Compound	Symmetry	Theory	Modulus of rigidity (G) [GPa]	E-modulus [GPa]
TiNb3O	P4/nmm	PBEsol	46	128
Cu2ZnP8	No. 14	r2SCAN	48	120